Calculated properties

We ran RPBE on r²SCAN geometries on Mg_W in a-W₂N (arithmetic mean over sites) (remark: not checked against measurements; a learned potential made the glass; only 2 sites gave a value; sites were chosen for an easy hop of the host's atom) and found that its attractive interaction energy with a neighbouring W vacancy (negative if repulsive) is 0.14 eV, its barrier to jump into a neighbouring W vacancy is 0.65 eV and its activation energy of the vacancy hop relative to that of W itself (difference in barriers minus vacancy binding) is -1.63 eV.
When Ir on W's site in amorphous W2N (mean over sites) is calculated with r2SCAN (remark: not checked against measurements; a learned potential made the glass; some hops differ from the host atom's; sites were chosen for an easy hop of the host's atom), the attractive interaction energy with a neighbouring W vacancy (negative if repulsive) is 0.01 eV.